intermetallic CaMg2Ir (110) surface [Cmcm], 11.7 Å thick film by MACE-MPA-0 (machine-learned potential) => E_surf 0.9 J/m²
In4P2AsSb (11-20) surface [P3m1], 10.7 Å thick film by vdW-DF2 (remark: doubtful: it includes the strain energy of another functional's geometry) => E_surf 0.4 J/m²
cadmium zinc selenide (CdZn2Se3) [P3m1], (11-20) surface plane, 8.2 Å thick film by DFT (LDA) (remark: doubtful: it includes the strain energy of another functional's geometry) => E_surf 0.4 J/m²
MnHgTe2 [R-3m], (11-20) surface, 3.8 Å film by DFT-r2SCAN (remark: doubtful: it includes the strain energy of another functional's geometry) => E_surf 0.1 J/m²
intermetallic Mg5Sc3 (100) surface [I4/mmm], 5.0 Å thick film by MACE-MPA-0 (machine-learned potential) => E_surf 0.9 J/m²
intermetallic Mg3Au2In (101) surface [P4/mmm], 6.3 Å thick film by DFT-PBEsol => E_surf 1.0 J/m²
intermetallic CoPt4Ni4 (100) surface [I4/mmm], 4.0 Å thick film by EAM (force field) => E_surf 2.8 J/m²
cesium metavanadate (CsVO3) [Pbcm], (010) surface plane, 12.1 Å thick film by DFT (LDA) => E_surf 0.3 J/m²
intermetallic YScIr (001) surface [Pnma], 12.8 Å thick film by DFT-HSE06 (remark: doubtful: it includes the strain energy of another functional's geometry) => E_surf 1.2 J/m²
calcium yttrium arsenide (CaY2As2) [P4/mbm], (100) surface plane, 11.6 Å thick film by DFT-HSE06 (remark: doubtful: it includes the strain energy of another functional's geometry) => E_surf 1.4 J/m²
silver sulfide (AgS2) [Pa-3], (001) surface plane, 15.3 Å thick film by PET-OMAD-S (machine-learned potential) => E_surf 0.2 J/m²
hafnium cobalt nitride (Hf2CoN2) [I4/mmm], (001) surface plane, 17.4 Å thick film by PET-OMat-S (machine-learned potential) => E_surf 1.3 J/m²
rubidium potassium beryllium arsenide (Rb2K2BeAs2) [R-3m], (11-20) surface plane, 14.2 Å thick film by rVV10 (remark: doubtful: it includes the strain energy of another functional's geometry) => E_surf 0.4 J/m²
tin telluride (Sn2Te5) [C2/m], (100) surface plane, 17.5 Å thick film by DFT-PBEsol => E_surf 0.1 J/m²
intermetallic V6Mo2Mn (010) surface [C2/m], 4.3 Å thick film by DFT-r2SCAN => E_surf 2.9 J/m²
Mg2Cd3S2Se3 (010) surface [Cm], 4.2 Å thick film by MS-B86bl (remark: doubtful: it includes the strain energy of another functional's geometry) => E_surf 0.3 J/m²